Computed values

AgZn₂InTe₄ (I4̄2m) by r2SCAN+rVV10 → average self-force constant of Ag 58 N/m, average self-force constant of Zn 79 N/m, average self-force constant of In 121 N/m, average self-force constant of Te 117 N/m
CdO (R3m), mobile electrons by HSE06 with spin–orbit coupling → Seebeck coefficient (1e+18 cm⁻³ doping, 300 K) -262 μV/K, Seebeck coefficient (1e+19 cm⁻³ doping, 300 K) -100 μV/K, Seebeck coefficient (1e+20 cm⁻³ doping, 300 K) -28 μV/K
PbS₂ (I4/mcm) by HSE06 with spin–orbit coupling → intrinsic S at 300 K -30 μV/K, intrinsic S at 600 K -36 μV/K, intrinsic S at 900 K -36 μV/K
SrBiCuSe₃ (P2₁/m) by HSE06 with spin–orbit coupling → Seebeck coefficient S of the undoped material in its most conductive direction at 600 K -257 μV/K, Seebeck coefficient S of the undoped material in its most conductive direction at 900 K -165 μV/K, intrinsic S at T = 600 K along the principal axis with the second-largest σ -848 μV/K, intrinsic S at T = 900 K along the principal axis with the second-largest σ -584 μV/K, intrinsic thermopower along the third most conductive direction at 600 K -340 μV/K, intrinsic thermopower along the third most conductive direction at 900 K -180 μV/K
BiInS (C2/m), holes by r2SCAN with spin–orbit coupling (remark: The undoped crystal's own electrons and holes change the coefficient by 10 μV/K or more up to 10¹⁹ per cm³ at 600 K and up to 10¹⁹ at 900 K, and the second set's often at heavier doping and lower temperature too. Those values hang on the gap, and on giving electrons and holes the same relaxation time. r2SCAN usually makes a gap too narrow. HSE06 gives these bands a gap of 0.41 eV) → Seebeck coefficient (1e+18 cm⁻³ doping, 300 K) 462 μV/K, Seebeck coefficient (1e+19 cm⁻³ doping, 300 K) 272 μV/K, Seebeck coefficient (1e+20 cm⁻³ doping, 300 K) 114 μV/K, Seebeck coefficient (1e+21 cm⁻³ doping, 300 K) 19 μV/K
Sr₆Bi₂O₁₁ (P1) by r²SCAN (remark: signs depend on the cell's orientation) → purely electronic Pockels coefficient r31 0.46 pm/V, purely electronic Pockels coefficient r43 0.61 pm/V, purely electronic Pockels coefficient r32 0.60 pm/V, purely electronic Pockels coefficient r41 -0.39 pm/V, purely electronic Pockels coefficient r63 -0.40 pm/V, purely electronic Pockels coefficient r22 -0.15 pm/V
MgSb₂F₁₂ (P1̄), at 300 K by r2SCAN+rVV10 → median mean free path of heat carriers 10 nm, median speed of heat-carrying phonons 2.0 km/s, thermal-conductivity-weighted median phonon lifetime 5.0 ps
CuMgCr4Se8 (F-43m) by r²SCAN → average volume per atom 21.0 Å3/atom